PBE0-D3(BJ)//ωB97X-D3(BJ) gives the gas-phase dissociative ionization e⁻ + Nb(NEt2)2 → Nb(NEt2) + NEt2⁺ (rearranged) + 2 e⁻ (remark: not checked against measurements) a thermochemical threshold energy at 0 K of 8.72 eV. PBE0-D3(BJ)//ωB97X-D3(BJ) predicts that the ionizing collision of an electron with a free AsI₂ molecule producing AsI + I⁺ + 2e (remark: not checked against measurements) has a thermochemical threshold energy at 0 K of 12.43 eV. PBE0-D3(BJ)//ωB97X-D3(BJ) gives the gas-phase dissociative electron attachment e⁻ + W(CO)4(CNMe) → W(CO)4 + CNMe⁻ (as loosely held pieces) (CNMe: methyl isocyanide) (remark: not checked against measurements) a thermochemical threshold energy at 0 K of 2.56 eV. B2GP-PLYP-D3(BJ)//ωB97X-D3(BJ) gives the gas-phase dissociative ionization e⁻ + Zr(MeCp)Me(OMe) → Zr(MeCp)Me⁺ + OCH3 + 2 e⁻ (remark: not checked against measurements) a thermochemical threshold energy at 0 K of 10.85 eV.